DFT results

DFT (r2SCAN) run on potassium gold iodide (KAuI2) in P63/mmc, hexagonal (remark: without LO-TO splitting) finished: highest zone-center phonon frequency = 205 cm-1
PET-OMat-S (machine-learned potential) run on HfTiNi2Ge4 in P4mm, at 10 GPa (remark: without LO-TO splitting) finished: highest zone-center phonon frequency = 295 cm-1
N12 run on Na2CdSiSe4 in I-42m, tetragonal (remark: without LO-TO splitting) finished: highest zone-center phonon frequency = 406 cm-1
rVV10 run on strontium bismuth oxide (SrBi2O4) in C2/m, monoclinic, -1.5% equibiaxial strain in (100) (remark: without LO-TO splitting) finished: highest zone-center phonon frequency = 622 cm-1